SCAN predicts that GePb₃ in P4̄m2 (at p = 3 GPa) has a computed band gap of 0.0 eV. HSE06@PBE predicts that Nb₂O₅ in Pmmn has a computed band gap of 4.4 eV. When Nb2O5 (phase not stated) is measured, the band gap is 3.48 eV.